Calculated properties

Bi<sub>2</sub>C<sub>2</sub>O<sub>10</sub>S (P-42<sub>1</sub>m, No. 113) was studied in DFT (r2SCAN), where its average volume per atom equals 15.4 Å³/atom.

Within DFT (r2SCAN), Ni12Zn2P7 (R-3) is found to have an average volume per atom of 12.2 Å³/atom.